Q: What does DFT-r2SCAN give for Hf$_4$ZnAlC$_2$ in #187?
A: The bare intraband plasma frequency ħω_p is 4.16 eV, the minimum unscreened plasma energy over polarizations is 1.88 eV, the lowest-energy plasmon is 17.44 eV, the −ε$_1$/ε$_2$ at 633 nm is 0.05, the fraction of incident sunlight absorbed by an opaque specimen is 47 % and the daylight transmission at 10 nm thickness is 40 %.

Task: estimate the DFT-r2SCAN result for ordered Mg$_{0.25}$Zn$_{0.75}$ in #194.
Answer: bare intraband plasma frequency ħω_p 7.17 eV, minimum unscreened plasma energy over polarizations 7.10 eV, lowest-energy plasmon 12.41 eV, −ε$_1$/ε$_2$ at 633 nm 1.4, fraction of incident sunlight absorbed by an opaque specimen 18 % and daylight transmission at 10 nm thickness 11 %

Task: estimate the DFT-r2SCAN result for Fe$_5$Ga in #65.
Answer: bare intraband plasma frequency ħω_p 5.63 eV, minimum unscreened plasma energy over polarizations 5.51 eV, lowest-energy plasmon 16.60 eV, −ε$_1$/ε$_2$ at 633 nm 0.19, fraction of incident sunlight absorbed by an opaque specimen 37 % and daylight transmission at 10 nm thickness 27 %

Task: estimate the DFT-r2SCAN result for ScRhCuSn in #216.
Answer: bare intraband plasma frequency ħω_p 4.46 eV, lowest-energy plasmon 13.97 eV, −ε$_1$/ε$_2$ at 633 nm 0.19, fraction of incident sunlight absorbed by an opaque specimen 48 %, daylight transmission at 10 nm thickness 35 % and mean imaginary part of the interband dielectric function from 800 to 2500 nm 19

Task: estimate the DFT-r2SCAN result for Ag$_2$ZnIn in #123.
Answer: bare intraband plasma frequency ħω_p 7.48 eV, minimum unscreened plasma energy over polarizations 6.24 eV, lowest-energy plasmon 10.38 eV, −ε$_1$/ε$_2$ at 633 nm 1.1, fraction of incident sunlight absorbed by an opaque specimen 21 % and daylight transmission at 10 nm thickness 15 %

Task: estimate the DFT-r2SCAN result for SrRhInSn in #160.
Answer: bare intraband plasma frequency ħω_p 4.65 eV, minimum unscreened plasma energy over polarizations 3.93 eV, lowest-energy plasmon 11.61 eV, −ε$_1$/ε$_2$ at 633 nm 0.33, fraction of incident sunlight absorbed by an opaque specimen 45 % and daylight transmission at 10 nm thickness 38 %

Q: What does DFT-r2SCAN give for Mg$_6$RuGa$_2$ in #189?
A: The bare intraband plasma frequency ħω_p is 4.68 eV, the minimum unscreened plasma energy over polarizations is 3.91 eV, the lowest-energy plasmon is 12.87 eV, the −ε$_1$/ε$_2$ at 633 nm is 0.45, the fraction of incident sunlight absorbed by an opaque specimen is 30 % and the daylight transmission at 10 nm thickness is 18 %.

Q: What does DFT-r2SCAN give for Sc$_3$Rh$_4$As$_4$ in #71?
A: The bare intraband plasma frequency ħω_p is 2.74 eV, the minimum unscreened plasma energy over polarizations is 2.00 eV, the lowest-energy plasmon is 19.46 eV, the fraction of incident sunlight absorbed by an opaque specimen is 50 %, the daylight transmission at 10 nm thickness is 23 % and the hyperbolic bandwidth is 0.00 eV.

Task: estimate the DFT-r2SCAN result for TbPdAl in #189.
Answer: bare intraband plasma frequency ħω_p 3.79 eV, minimum unscreened plasma energy over polarizations 3.03 eV, lowest-energy plasmon 14.06 eV, −ε$_1$/ε$_2$ at 633 nm 0.09, fraction of incident sunlight absorbed by an opaque specimen 41 % and daylight transmission at 10 nm thickness 31 %

Task: estimate the DFT-r2SCAN result for ordered Hf$_{0.7}$Zr$_{0.3}$ in #71.
Answer: bare intraband plasma frequency ħω_p 3.66 eV, minimum unscreened plasma energy over polarizations 3.42 eV, lowest-energy plasmon 16.60 eV, −ε$_1$/ε$_2$ at 633 nm 0.01, fraction of incident sunlight absorbed by an opaque specimen 41 % and daylight transmission at 10 nm thickness 22 %

Q: What does DFT-r2SCAN give for Mg$_6$RhPd in #139?
A: The bare intraband plasma frequency ħω_p is 5.49 eV, the minimum unscreened plasma energy over polarizations is 4.94 eV, the lowest-energy plasmon is 11.14 eV, the −ε$_1$/ε$_2$ at 633 nm is 0.61, the fraction of incident sunlight absorbed by an opaque specimen is 28 % and the daylight transmission at 10 nm thickness is 25 %.

Task: estimate the DFT-r2SCAN result for Sr$_2$Pd$_4$PtGe$_3$ in #115.
Answer: bare intraband plasma frequency ħω_p 4.73 eV, minimum unscreened plasma energy over polarizations 3.30 eV, lowest-energy plasmon 12.89 eV, −ε$_1$/ε$_2$ at 633 nm 0.46, fraction of incident sunlight absorbed by an opaque specimen 36 % and daylight transmission at 10 nm thickness 35 %

Task: estimate the DFT-r2SCAN result for Hf2ZnN in R-3m.
Answer: bare intraband plasma frequency ħω_p 4.25 eV, minimum unscreened plasma energy over polarizations 3.62 eV, lowest-energy plasmon 15.88 eV, fraction of incident sunlight absorbed by an opaque specimen 45 %, daylight transmission at 10 nm thickness 22 % and hyperbolic bandwidth 0.00 eV

Task: estimate the DFT-r2SCAN result for LaRhAl$_{11}$ in #12.
Answer: bare intraband plasma frequency ħω_p 5.46 eV, minimum unscreened plasma energy over polarizations 4.32 eV, lowest-energy plasmon 15.22 eV, −ε$_1$/ε$_2$ at 633 nm 0.74, fraction of incident sunlight absorbed by an opaque specimen 25 % and daylight transmission at 10 nm thickness 14 %

Task: estimate the DFT-r2SCAN result for Ti$_4$Nb$_2$Mo in #2.
Answer: bare intraband plasma frequency ħω_p 3.87 eV, minimum unscreened plasma energy over polarizations 3.27 eV, lowest-energy plasmon 10.33 eV, −ε$_1$/ε$_2$ at 633 nm 0.26, fraction of incident sunlight absorbed by an opaque specimen 35 % and daylight transmission at 10 nm thickness 22 %

Q: What does DFT-r2SCAN give for Ca2CuZn3Ge4 in P-4m2?
A: The bare intraband plasma frequency ħω_p is 4.64 eV, the minimum unscreened plasma energy over polarizations is 2.54 eV, the lowest-energy plasmon is 14.36 eV, the fraction of incident sunlight absorbed by an opaque specimen is 41 %, the daylight transmission at 10 nm thickness is 26 % and the hyperbolic bandwidth is 0.63 eV.

Q: What does DFT-r2SCAN give for CaRh4P2 in P42/mnm?
A: The bare intraband plasma frequency ħω_p is 4.20 eV, the minimum unscreened plasma energy over polarizations is 3.22 eV, the lowest-energy plasmon is 17.69 eV, the −ε$_1$/ε$_2$ at 633 nm is 0.15, the fraction of incident sunlight absorbed by an opaque specimen is 38 % and the daylight transmission at 10 nm thickness is 18 %.

Q: What does DFT-r2SCAN give for ScIrAl in #62?
A: The bare intraband plasma frequency ħω_p is 3.15 eV, the minimum unscreened plasma energy over polarizations is 2.65 eV, the lowest-energy plasmon is 18.50 eV, the fraction of incident sunlight absorbed by an opaque specimen is 48 %, the daylight transmission at 10 nm thickness is 22 % and the hyperbolic bandwidth is 0.00 eV.

Q: What does DFT-r2SCAN give for MoGaGe in Fdd2?
A: The bare intraband plasma frequency ħω_p is 3.44 eV, the minimum unscreened plasma energy over polarizations is 3.38 eV, the lowest-energy plasmon is 19.02 eV, the fraction of incident sunlight absorbed by an opaque specimen is 52 %, the daylight transmission at 10 nm thickness is 20 % and the hyperbolic bandwidth is 0.00 eV.

Task: estimate the DFT-r2SCAN result for CaLaPd$_2$P$_2$ in #164.
Answer: bare intraband plasma frequency ħω_p 3.80 eV, minimum unscreened plasma energy over polarizations 0.71 eV, lowest-energy plasmon 14.06 eV, fraction of incident sunlight absorbed by an opaque specimen 54 %, daylight transmission at 10 nm thickness 44 % and hyperbolic bandwidth 0.91 eV

Task: estimate the DFT-r2SCAN result for Hf4Co2AsP in Pm.
Answer: bare intraband plasma frequency ħω_p 3.44 eV, minimum unscreened plasma energy over polarizations 2.69 eV, lowest-energy plasmon 19.20 eV, fraction of incident sunlight absorbed by an opaque specimen 48 %, daylight transmission at 10 nm thickness 30 % and hyperbolic bandwidth 0.00 eV

Q: What does DFT-r2SCAN give for Y$_2$Ru$_{12}$Si$_7$ in #174?
A: The bare intraband plasma frequency ħω_p is 2.01 eV, the minimum unscreened plasma energy over polarizations is 1.25 eV, the lowest-energy plasmon is 20.74 eV, the fraction of incident sunlight absorbed by an opaque specimen is 40 %, the daylight transmission at 10 nm thickness is 20 % and the hyperbolic bandwidth is 0.00 eV.

Task: estimate the DFT-r2SCAN result for MoMn$_2$Co in #225.
Answer: bare intraband plasma frequency ħω_p 3.91 eV, lowest-energy plasmon 9.84 eV, fraction of incident sunlight absorbed by an opaque specimen 42 %, daylight transmission at 10 nm thickness 14 % and mean imaginary part of the interband dielectric function from 800 to 2500 nm 26

Q: What does DFT-r2SCAN give for SrAu$_4$Sn in #216?
A: The bare intraband plasma frequency ħω_p is 2.70 eV, the lowest-energy plasmon is 9.40 eV, the fraction of incident sunlight absorbed by an opaque specimen is 39 %, the daylight transmission at 10 nm thickness is 19 % and the mean imaginary part of the interband dielectric function from 800 to 2500 nm is 60.